Within SevenNet-0 (machine-learned potential), Al2 In1 P5 Sb2 in C2221 (remark: without LO-TO splitting) is found to have a highest zone-center phonon of 371 cm-1. Within DFT (PBEsol), Mo1 Se1 Te1 in Pmn21 (remark: without LO-TO splitting) is found to have a highest zone-center phonon of 247 cm-1. Within SevenNet-l3i5 (machine-learned potential), HfMoNiGa5 in Pmm2 (remark: without LO-TO splitting) is found to have a highest zone-center phonon of 228 cm-1. Within EAM (force field), Cu3 Fe1 Zr4 in P4/mmm (remark: without LO-TO splitting) is found to have a highest zone-center phonon of 228 cm-1. Within DFT (PBEsol), Al3 Mn1 Ru2 in P4/mmm (remark: without LO-TO splitting) is found to have a highest zone-center phonon of 355 cm-1. Within DFT (PBEsol), SrMgPd2Zn in I-4m2 (remark: without LO-TO splitting) is found to have a highest zone-center phonon of 265 cm-1. Cu2 Fe3 Ir3 in Cmmm was studied in PET-OMat-S (machine-learned potential) (remark: without LO-TO splitting), where its highest zone-center phonon equals 255 cm-1. Co1 Mg1 Mn1 Pt1 in F-43m was studied in hybrid DFT (HSE06) (remark: without LO-TO splitting), where its highest zone-center phonon equals 288 cm-1. Within PET-OMAD-S+D3(BJ) (machine-learned potential), Ca1 Rb2 Sn1 Te4 in I-42m (remark: without LO-TO splitting) is found to have a highest zone-center phonon of 202 cm-1. Within DFT (LDA), Mo8 V1 in I4/mmm (remark: without LO-TO splitting) is found to have a highest zone-center phonon of 285 cm-1. Within PET-OMat-S (machine-learned potential), Ir8Co in I4/mmm (remark: without LO-TO splitting) is found to have a highest zone-center phonon of 194 cm-1. Na2MoOCl5 in I4mm was studied in PET-OMat-S (machine-learned potential) (remark: without LO-TO splitting), where its highest zone-center phonon equals 883 cm-1. Within PET-OMat-S (machine-learned potential), Al4 Ni3 Rh1 in P4/mmm (remark: without LO-TO splitting) is found to have a highest zone-center phonon of 386 cm-1. Within PET-OMAD-S (machine-learned potential), Mo3 Ta4 in I4mm (remark: without LO-TO splitting) is found to have a highest zone-center phonon of 253 cm-1. InB2Al4N7 in R3m was studied in PET-MAD-S 1.6 (machine-learned potential) (remark: without LO-TO splitting), where its highest zone-center phonon equals 1174 cm-1. A freestanding sheet of WS2 (tungsten disulfide) was studied in DFT (LDA) (remark: without LO-TO splitting), where its highest zone-center phonon equals 443 cm-1.